First-principles data

## rhombohedral NaTiNBr [R3m], +1% equibiaxial strain in (112̄0)
DFT (PBEsol) results
out-of-plane strain normal to (112̄0): -0.399 %

## Cd7ZnS8 [P3m1], +0.8% biaxial strain in the (11-20) plane
DFT (PBEsol) results
out-of-plane strain normal to (112̄0): -0.887 %

## trigonal AuCu₅I₆ [P3m1], +1% equibiaxial strain in (112̄0)
DFT (PBEsol) results
out-of-plane strain normal to (112̄0): -1.123 %

## Cd2Zn6S5Se3 [P3m1], +1.5% biaxial strain in the (11-20) plane
DFT (PBEsol) results
out-of-plane strain normal to (112̄0): -1.309 %

## CaCu5-type LaNi₅ [P6/mmm], +1.5% equibiaxial strain in (112̄0)
DFT (PBEsol) results
out-of-plane strain normal to (112̄0): -1.423 %

## wurtzite AlSb [P6₃mc], +2.4% equibiaxial strain in (112̄0)
DFT (PBE) results
out-of-plane strain normal to (112̄0): -1.288 %

## hexagonal W₃Mn₃Pt₂ [P6̄m2], -1.5% equibiaxial strain in (112̄0)
DFT (PBEsol) results
out-of-plane strain normal to (112̄0): 1.555 %

## rhombohedral ordered Sc₀.₅In₀.₅N [R3̄m], +2% equibiaxial strain in (112̄0)
DFT (PBEsol) results
out-of-plane strain normal to (112̄0): -1.033 %

## hexagonal ScCo₃B₂ [P6/mmm], -1.5% equibiaxial strain in (112̄0)
DFT (PBE) results
out-of-plane strain normal to (112̄0): 1.074 %

## trigonal GeSi₂ [P3m1], -1.6% equibiaxial strain in (112̄0)
DFT (PBEsol) results
out-of-plane strain normal to (112̄0): 0.863 %

## hexagonal Y₂MnCoO₆ [P6̄m2], +1% equibiaxial strain in (112̄0)
DFT (PBEsol) results
remark: not the ground state
out-of-plane strain normal to (112̄0): -1.059 %

## trigonal In₄Ga₃AlN₈ [P3m1], -0.5% equibiaxial strain in (112̄0)
r2SCAN meta-GGA results
out-of-plane strain normal to (112̄0): 0.413 %